Calculated properties

MS1 run on IrMoO6Ru (P3m1), -1.2% (0001) biaxial strain finished: net magnetization = 0.2 μB per atom
r²SCAN run on Co2CrGe (P4/mmm) finished: net magnetization = 1.0 μB per atom
r²SCAN run on CoFeZn2Zr8 (I4/mmm) finished: net magnetization = 0.2 μB per atom
GGA-PBEsol run on Co4FeRe5 (P4/mmm) (remark: doubtful) finished: net magnetization = 0.0 μB per atom